## interstitial water molecule (undissociated or as an OH pair) in a-InGaZnO4, at a site beside a void where it rests at charge 0 as two hydroxyls, with O bonded to Zn at 2.03 Å, Zn at 2.20 Å, In at 2.29 Å, and O bonded to In at 2.18 Å, In at 2.19 Å
DFT-HSE06 results
remark: a learned potential made the glass; not checked against measurements, and a related check on crystals missed; one site in one model
ΔE(molecule → 2 OH): -0.37 eV

## surface step CHCHCHC* ⟶ CHCHCH* + C* on the silicon-terminated (112) facet of tetragonal MoSi2
harmonic transition-state theory on rev-vdW-DF2 results
remark: this method missed its lab check on barriers
log10 of the forward rate constant in s⁻¹ at 200 °C: -6.5
log10 of the forward rate constant in s⁻¹ at 300 °C: -3.1
log10 of the forward rate constant in s⁻¹ at 400 °C: -0.7

## gas-phase reaction Ge(vinyl)4 → GeH(vinyl)3 + C2H2
ωB97M-V//PBE0-D3(BJ) results
remark: not checked against measurements; a lower saddle may have been missed
one-step activation enthalpy at 298 K: 363.6 kJ mol⁻¹
one-step free-energy barrier, ΔG‡, at T = 298 K and p = 1 bar: 363 kJ mol⁻¹
one-step free-energy barrier, ΔG‡, at T = 500 K and p = 1 bar: 363 kJ mol⁻¹
one-step free-energy barrier, ΔG‡, at T = 700 K and p = 1 bar: 362 kJ mol⁻¹

## solid Sn(C4H9)2(C4H6S2) (C4H9 has SMILES [CH2-]CCC, C4H6S2 has SMILES CC([S-])=C(C)[S-]), molecular crystal, space group P-1, 4 formula units per primitive cell
rev-vdW-DF2 results
calculated density: 1.575 g/cm^3

## gaseous AlH(tBu), name: (tert-butyl)hydridoaluminium
B2GP-PLYP-D3(BJ)//ωB97X-D3(BJ) results
remark: not checked against measurements
ionization energy without geometry relaxation: 7.02 eV
E(neutral) − E(anion) with both at the neutral equilibrium geometry: 0.66 eV
adiabatic electron affinity: 1.01 eV
vertical electron detachment energy of the anion: 1.26 eV

## alpha-quartz SiO2 (space group P3221), interstitial Si, net spin 0 μB at charge +2 and 1 μB at charge +1, in a metastable form at charge +2
HISS results
ΔQ in the one-dimensional configuration coordinate diagram (+2/+1): 8.25 amu^½ Å
maximum atomic displacement between charge states +2 and +1: 0.81 Å

## a-Al2O3 (7.2 OH/nm²), reaction O-[C3H9Si]* + MoF6 → O-MoF5* + [C3H9Si]F at a full inhibitor layer of (dimethylamino)trimethylsilane (bound by SiMe3(NMe2) + H* → SiC3H9* + C2H7N; 2.7 per nm²), less one molecule per cell,, 1.11 nm² slab cell, gas phase at 10 Pa
transition-state theory on optB88-vdW//r²SCAN+rVV10 results
remark: not checked against measurements; an unconfirmed saddle; one patch of a glass that a learned potential made; the slab has a lower form; with estimated vibrations
log10 of the site-normalised net rate (s⁻¹) at 250 °C, parallel reactions not considered: -2.3
log10 of the site-normalised net rate (s⁻¹) at 400 °C, parallel reactions not considered: -2.0
log10 of the site-normalised net rate (s⁻¹) at 550 °C, parallel reactions not considered: -1.7

## glassy Ga2O3, O atom (bonded to 3 Ga; 3.00 Å from the defect) at an O vacancy holding one H (charge +1; as H on metal; the missing O was bonded to 3 Ga; nearest metals Ga at 1.8 Å, Ga at 2.0 Å, Ga at 2.9 Å, Ga at 3.0 Å and Ga at 3.4 Å)
HSE06 on r²SCAN geometries results
remark: such values missed their lab check; a learned potential made the glass
¹⁷O C_Q: 4.44 MHz